Simulation summary

In1 Sb2 Tl1 [I-42d, no. 122]
functional: r2SCAN+rVV10
magnetic moment: 0.00 μB/atom

Ni8Pt [I4/mmm]
functional: DFT (r2SCAN)
calculated bandgap energy: 0.00 eV

Na5WSbS8 [I-4]
functional: hybrid DFT (HSE06)
calculated E_g (direct): 2.71 eV

Ba1 F48 V15 [P-1, no. 2]
functional: r2SCAN+U
remark: the magnetic order is undecided
maximum local magnetic moment: 1.55 Bohr magnetons
J_s: 0.41 T
energetic preference for ferromagnetism over the lowest-lying alternative ordering: 1 meV per magnetic atom

Ba5 Mg2 O16 Si4 Sr1 [P2, no. 3]
functional: DFT (r2SCAN)
ρ: 5.07 g/cm^3
energy above the convex hull of competing phases: 7 meV atom⁻¹
cohesive energy: 6.05 eV atom⁻¹

Bi2 Pd3 S6 [P-3m1, no. 164]
functional: rev-vdW-DF2
magnetic moment: 0.00 μB/atom

Sc1 Si1 Te1 [P4/nmm, no. 129]
functional: DFT (r2SCAN)
ρ: 5.16 g/cm^3
cohesive energy: 4.44 eV atom⁻¹
density of states at the Fermi energy: 0.464 per eV per atom

Bi4Co6O19 [I23]
functional: DFT (r2SCAN)
ρ: 7.94 g/cm^3
energy above the convex hull of competing phases: 44 meV atom⁻¹
cohesive energy: 4.27 eV atom⁻¹
density of states at the Fermi energy: 0.30 per eV per atom